DFT results

compound & space group & system & experiment & theory & remark & result \\
\hline
brookite TiO$_2$ & - & uniaxially strained by +1.5% along [100], zero transverse strain & unstrained TiO2 (anatase, I41/amd): hole mass 0.8 m_e & DFT (r2SCAN) & - & reciprocal of the direction-averaged inverse hole effective mass 1.575 m₀; strain energy per atom 2.074 meV/atom; σ (uniaxial, tension positive) 4.697 GPa \\
SrPbCl$_6$ (strontium lead chloride) & R-3m & - & - & r²SCAN+rVV10 & doubtful & reciprocal of the direction-averaged inverse hole effective mass 0.887 m₀ \\
BaSn$_3$O$_4$ (barium tin oxide) & P-62c & - & - & DFT (r2SCAN) & - & reciprocal of the direction-averaged inverse hole effective mass 0.844 m₀; polycrystalline shear modulus in the Voigt-Reuss-Hill approximation 23.17 GPa; E$_{VRH}$ 58.50 GPa; elastic stiffness constant C$_{11}$ 53.59 GPa; elastic stiffness constant C$_{12}$ 31.47 GPa \\
Sr2CoNbO6 & Fm-3m & - & - & MGGAC & doubtful & reciprocal of the direction-averaged inverse hole effective mass 3.270 m₀ \\
Ta$_2$Co$_2$AlP (tantalum cobalt aluminum phosphide) & I-42d & - & - & DFT-PBEsol & - & reciprocal of the direction-averaged inverse hole effective mass 0.394 m₀ \\
InScAl2N4 & I-4m2 & - & - & DFT (r2SCAN) & doubtful & reciprocal of the direction-averaged inverse hole effective mass 0.596 m₀ \\
KMgBiI$_6$ (potassium magnesium bismuth iodide) & P312 & at 3 GPa & - & rSCAN & doubtful & reciprocal of the direction-averaged inverse hole effective mass 1.395 m₀ \\
CsRbK$_2$Sr$_4$Bi$_4$ & I4mm & biaxial ε$_∥$ = -0.8%, (001) plane & - & DFT-PBEsol & doubtful & reciprocal of the direction-averaged inverse hole effective mass 0.745 m₀ \\
Sc$_2$In$_3$AlN$_6$ (scandium indium aluminum nitride) & P3m1 & - & - & AK13 & - & reciprocal of the direction-averaged inverse hole effective mass 0.637 m₀ \\
C8H18P2O4 & C2/m & - & - & rVV10 & doubtful & reciprocal of the direction-averaged inverse hole effective mass 3.870 m₀ \\
InAlTeSe$_2$ & Cm & - & - & TASK & - & reciprocal of the direction-averaged inverse hole effective mass 0.680 m₀ \\
C$_2$N$_4$O$_4$Se$_3$ & C2/c & - & - & DFT (LDA) & - & reciprocal of the direction-averaged inverse hole effective mass 2.923 m₀ \\